DFT results

crystal; symmetry; functional; remark; lowest optical phonon frequency at Γ (imaginary shown as negative) [cm-1]
BaMn2PAs; I4mm; r²SCAN; doubtful; 93.04